Calculated properties

HfLiMoNaO6 (R3) by DFT (LDA) => computed minimum direct band gap 2.273 eV
CdPbSSe (P3m1), on the lattice of PbZnSSe by HSE06@PBE => computed minimum direct band gap 0.809 eV